Crystal & Space group & Case & Theory & Remark & Result \\
\hline
triclinic ZnAs2F12 & P-1 & point defect Br_F (site 6 of 6), 1/36 substitution & rVV10 & - & unit-cell parameter a 4.951 Å; cell length b 5.302 Å; length of lattice vector c 8.953 Å; average nearest-neighbor distance at the doped site 2.294 Å; ΔV/V (per-atom volumes) 7.489 % \\
MgLaPdSi2 & I-4m2 & Sn substituting for Si, 1 in 10 & BEEF-vdW & - & near-Fermi-level density of states (DOS, window half-width ≈ 0.4 eV) 0.284 states/eV per atom \\
monoclinic Cd5ZnS3Te3 & Cm & neutral point defect Te_Cd (site 4 of 5), 36-atom cell, μ_i = μ_i(pure element) & GGA-PBEsol & - & formation energy E_f 2.2 eV \\
Al8PAs5Sb2 & Cm & - & GGA-PBEsol & - & unit-cell parameter a 26.75 Å; cell length b 4.078 Å; length of lattice vector c 7.064 Å \\
cubic YScIrNi & F-43m & neutral point defect Ir_Y, 32-atom host supercell & HSE & - & near-Fermi-level density of states (DOS, window half-width ≈ 0.4 eV) 0.451 states/eV per atom \\
double perovskite Sr2FeMoO6 & I4/m & (100) slab, film 5.5 angstroms in thickness & r²SCAN & - & surface energy γ 1.0 J/m² \\
monoclinic Sc4FeTe & C2/c & - & r²SCAN & - & shortest interatomic contact 2.555 Å \\
orthorhombic SrFeGa4 & Pmma & point defect Si_Ga (4-fold site), 1/16 substitution & r²SCAN & - & near-Fermi-level density of states (DOS, window half-width ≈ 0.4 eV) 0.393 states/eV per atom; spin polarization near E_F -33.81 %; highest spin moment of any atom 2.000 μ_B \\
Cd4HgS2Te3 & Cm & - & HSE & - & theoretical band gap E_g 1.0 eV \\
monoclinic HgAlGaSe2 & C2/m & - & GGA-PBEsol & - & volume per atom 27 Å3/atom \\
Ti2CoCu3Al2 & Pm & Ga substituting for Al (5-fold site), 1 in 8 & r2SCAN+rVV10+SOC & doubtful: it includes the strain energy of another functional's geometry & energy of substitution 0.1 eV \\
Pd5Cu4 & I4/mmm & (110) surface, 11.4 Å film & HSE & - & theoretical band gap E_g 0.0 eV \\